With r²SCAN, we obtain for cubic PtAg3 (space group Pm-3m) a C_abs/V of a small sphere in water (400–700 nm) of 23 μm²/μm³ and a C_abs/V of a small sphere in water (700–1350 nm) of 5.6 μm²/μm³. Calculations on L21 Ni2HfGa with r²SCAN yield a C_abs/V of a small sphere in water (400–700 nm) of 14 μm²/μm³ and a C_abs/V of a small sphere in water (700–1350 nm) of 7.9 μm²/μm³. Calculations on AuSb2P (space group Cm) with r²SCAN yield a C_abs/V of a small sphere in water (400–700 nm) of 9.6 μm²/μm³ and a C_abs/V of a small sphere in water (700–1350 nm) of 3.7 μm²/μm³. Calculations on tetragonal TiNiP2 (space group P4/nmm) with r²SCAN yield a C_abs/V of a small sphere in water (400–700 nm) of 13 μm²/μm³ and a C_abs/V of a small sphere in water (700–1350 nm) of 3.6 μm²/μm³. With r²SCAN, we obtain for hexagonal YMg5 (space group P6/mmm) a C_abs/V of a small sphere in water (400–700 nm) of 14 μm²/μm³ and a C_abs/V of a small sphere in water (700–1350 nm) of 4.8 μm²/μm³. With r²SCAN, we obtain for orthorhombic Sr3Pd2Au (space group Cmmm) a C_abs/V of a small sphere in water (400–700 nm) of 30 μm²/μm³ and a C_abs/V of a small sphere in water (700–1350 nm) of 7.2 μm²/μm³. Calculations on tetragonal Sr2Au4Ge3Bi (space group P-4m2) with r²SCAN yield a C_abs/V of a small sphere in water (400–700 nm) of 19 μm²/μm³ and a C_abs/V of a small sphere in water (700–1350 nm) of 7.3 μm²/μm³. Calculations on orthorhombic La2CuN (space group Cmcm) with r²SCAN yield a C_abs/V of a small sphere in water (400–700 nm) of 27 μm²/μm³ and a C_abs/V of a small sphere in water (700–1350 nm) of 8.1 μm²/μm³. With r²SCAN, we obtain for hexagonal YCuIn (space group P63/mmc) a C_abs/V of a small sphere in water (400–700 nm) of 25 μm²/μm³ and a C_abs/V of a small sphere in water (700–1350 nm) of 7.2 μm²/μm³. With r²SCAN, we obtain for tetragonal ScMg2Ni (space group I4/mmm) a C_abs/V of a small sphere in water (400–700 nm) of 22 μm²/μm³ and a C_abs/V of a small sphere in water (700–1350 nm) of 6.8 μm²/μm³. With r2SCAN+rVV10, we obtain for Ba2PtSb3 (space group Fmmm) a C_abs/V of a small sphere in water (400–700 nm) of 14 μm²/μm³ and a C_abs/V of a small sphere in water (700–1350 nm) of 4.9 μm²/μm³. Calculations on tetragonal TaB2 (space group I41/amd) with r²SCAN yield a C_abs/V of a small sphere in water (400–700 nm) of 18 μm²/μm³ and a C_abs/V of a small sphere in water (700–1350 nm) of 2.0 μm²/μm³. With r²SCAN, we obtain for orthorhombic Ir11Zn6B6 (space group Pmmm) a C_abs/V of a small sphere in water (400–700 nm) of 14 μm²/μm³ and a C_abs/V of a small sphere in water (700–1350 nm) of 5.0 μm²/μm³. With r²SCAN, we obtain for monoclinic V2Mo3Al (space group C2/m) a C_abs/V of a small sphere in water (400–700 nm) of 9.5 μm²/μm³ and a C_abs/V of a small sphere in water (700–1350 nm) of 3.4 μm²/μm³. With r²SCAN, we obtain for Pt3Zn7 (space group C2/m) a C_abs/V of a small sphere in water (400–700 nm) of 23 μm²/μm³ and a C_abs/V of a small sphere in water (700–1350 nm) of 2.8 μm²/μm³. Calculations on rhombohedral Ba2Pd6AgB (space group R-3m) with r²SCAN yield a C_abs/V of a small sphere in water (400–700 nm) of 20 μm²/μm³ and a C_abs/V of a small sphere in water (700–1350 nm) of 5.6 μm²/μm³. With r²SCAN, we obtain for orthorhombic Mg2RuIn (space group Imm2) a C_abs/V of a small sphere in water (400–700 nm) of 9.6 μm²/μm³ and a C_abs/V of a small sphere in water (700–1350 nm) of 3.5 μm²/μm³. With r²SCAN, we obtain for cubic ScPdCuGa (space group F-43m) a C_abs/V of a small sphere in water (400–700 nm) of 23 μm²/μm³ and a C_abs/V of a small sphere in water (700–1350 nm) of 5.4 μm²/μm³. With r2SCAN+rVV10, we obtain for tetragonal Cd2SnSiAs4 (space group I-42m) a C_abs/V of a small sphere in water (400–700 nm) of 5.4 μm²/μm³ and a C_abs/V of a small sphere in water (700–1350 nm) of 2.6 μm²/μm³. With r2SCAN+rVV10, we obtain for monoclinic La6Ru2PdBr3 (space group C2/m) a C_abs/V of a small sphere in water (400–700 nm) of 13 μm²/μm³ and a C_abs/V of a small sphere in water (700–1350 nm) of 7.9 μm²/μm³. Calculations on tetragonal Sc5Ni2As (space group I4/mcm) with r²SCAN yield a C_abs/V of a small sphere in water (400–700 nm) of 18 μm²/μm³ and a C_abs/V of a small sphere in water (700–1350 nm) of 5.9 μm²/μm³. With r²SCAN, we obtain for La2Ir3AuSb4 (space group P-4m2) a C_abs/V of a small sphere in water (400–700 nm) of 15 μm²/μm³ and a C_abs/V of a small sphere in water (700–1350 nm) of 8.1 μm²/μm³. With r²SCAN, we obtain for hexagonal TmMn6Ge6 (space group P6/mmm) a C_abs/V of a small sphere in water (400–700 nm) of 12 μm²/μm³ and a C_abs/V of a small sphere in water (700–1350 nm) of 4.0 μm²/μm³. With r²SCAN, we obtain for hexagonal Sc3Au2Al3 (space group P-62m) a C_abs/V of a small sphere in water (400–700 nm) of 19 μm²/μm³ and a C_abs/V of a small sphere in water (700–1350 nm) of 4.3 μm²/μm³. With r²SCAN, we obtain for cubic HfTaNb2 (space group Fm-3m) a C_abs/V of a small sphere in water (400–700 nm) of 20 μm²/μm³ and a C_abs/V of a small sphere in water (700–1350 nm) of 2.7 μm²/μm³. With r²SCAN, we obtain for tetragonal ZrPdAl5 (space group P4/mmm) a C_abs/V of a small sphere in water (400–700 nm) of 14 μm²/μm³ and a C_abs/V of a small sphere in water (700–1350 nm) of 6.3 μm²/μm³. Calculations on cubic TiTaMnCo (space group F-43m) with r²SCAN yield a C_abs/V of a small sphere in water (400–700 nm) of 8.0 μm²/μm³ and a C_abs/V of a small sphere in water (700–1350 nm) of 3.9 μm²/μm³. With r²SCAN, we obtain for rhombohedral Cs2ScU3O12 (space group R-3m) a C_abs/V of a small sphere in water (400–700 nm) of 2.0 μm²/μm³ and a C_abs/V of a small sphere in water (700–1350 nm) of 1.4 μm²/μm³. With r²SCAN, we obtain for monoclinic LaRhAu2 (space group C2/c) a C_abs/V of a small sphere in water (400–700 nm) of 14 μm²/μm³ and a C_abs/V of a small sphere in water (700–1350 nm) of 6.0 μm²/μm³. With r²SCAN, we obtain for Nb5VIr2 (space group P-4m2) a C_abs/V of a small sphere in water (400–700 nm) of 9.6 μm²/μm³ and a C_abs/V of a small sphere in water (700–1350 nm) of 2.9 μm²/μm³. Calculations on tetragonal Y2Ni4ZnGe3 (space group P-4m2) with r²SCAN yield a C_abs/V of a small sphere in water (400–700 nm) of 23 μm²/μm³ and a C_abs/V of a small sphere in water (700–1350 nm) of 7.1 μm²/μm³. Calculations on tetragonal TaPt12Sn3 (space group P4/mmm) with r²SCAN yield a C_abs/V of a small sphere in water (400–700 nm) of 8.7 μm²/μm³ and a C_abs/V of a small sphere in water (700–1350 nm) of 2.4 μm²/μm³.